Calculated properties

When GeCSi6 (Cm, No. 8) is calculated with SCAN (remark: doubtful: it includes the strain energy of another functional's geometry), the formation energy referenced to the C2/m phases of GeSi3 and CSi3 is -7.640 meV/atom.